DFT results

* Al(111) with a terrace Cl coverage of 0.9 nm⁻², etch step *Al + *Cl → AlCl(g) (the Al is an adatom, and takes Cl from the terrace), lateral cell area of 1.10 nm²: r²SCAN+rVV10 (remark: the saddle may be that of another motion) Al-Cl separation at the saddle point (bond formed in the reaction) 3.65 Å, ν_imag of the transition state (lower bound) 43 cm-1
* AlN(10-10), with one OH on each top Al and one H on each top N, etch step *Al + *OH + HCl(g) → *Al-Cl + H2O(g) (HCl turning OH into H2O), 0.93 nm² cell: r²SCAN+rVV10 (remark: the saddle covers only a later part of the step; the surface is metastable, as it has a lower form) Al-Cl distance at the transition state (a bond that the reaction forms) 2.32 Å, O-H distance at the transition state (a bond that the reaction forms) 0.97 Å, chlorine–hydrogen separation in the transition state for the bond that breaks 2.22 Å, oxygen–aluminum separation in the transition state for the bond that breaks 2.53 Å
* fluorinated α-Al2O3(0001), with 15.3 bridging F per nm², etch step *AlF3 + HCl(g) → *AlF3-Cl + H (on 1 O) (HCl splitting its H-Cl bond), lateral cell area of 1.37 nm²: r²SCAN+rVV10 Al-Cl separation at the saddle point (bond formed in the reaction) 2.38 Å, chlorine-hydrogen distance in the transition-state geometry, for the bond that breaks 1.77 Å, ν_imag of the transition state (lower bound) 1302 cm-1
* RuAl(110) with 1.0 Cl per nm² on its terrace, etch step *AlCl2 + *Cl → AlCl3(g) (the Al is an adatom, and takes Cl from the terrace), lateral cell area of 1.00 nm²: r²SCAN+rVV10 (remark: r2SCAN+rVV10's magnetism here may be an artefact) Al-Cl separation at the saddle point (bond formed in the reaction) 2.51 Å, Ru-Cl distance at the transition state, a bond that the reaction breaks, shorter of two 2.74 Å, r‡(Ru-Cl), longer of two cleaved bonds 2.76 Å, ν_imag of the transition state (lower bound) 71 cm-1